Simulation summary

rhombohedral ordered Rb0.5K0.5BF4 (No. 166)
functional: HSE06 hybrid DFT
calculated energy band gap: 10.30 eV

monoclinic NaWBr6 (No. 15)
functional: HSE06 hybrid DFT
calculated energy band gap: 1.12 eV

orthorhombic SrZn2InGa (No. 44)
functional: r2SCAN meta-GGA
calculated energy band gap: 0.00 eV

triclinic Co2MnO6 (No. 2)
functional: HSE06 hybrid DFT
calculated energy band gap: 2.38 eV